According to r2SCAN+rVV10, a Mo atom (in C4H13MoN2O; bonded to 2 N and O, and to O of the surface) of the adsorbed product of the step O-Mo(NMe2)3* + H2O → O-Mo(NMe2)2(OH)* + HNMe2 (earlier: Mo(NMe2)4 binds at O-H and loses NMe2 as HNMe2) on SiO₂(101) (α-cristobalite, single SiOH: 4.9 nm⁻²) (adsorbate coverage of 0.61 per nm²) (remark: not fully relaxed in its magnetic state; the product may have lower forms) has a shortest bond length Mo-N of 1.90 Å, a longest bond length Mo-N of 1.91 Å, a bond length Mo-O of 2.00 Å, a bond length Mo-O (to the surface) of 1.92 Å and a height above the adsorbate-free surface's top heavy atom of 1.1 Å.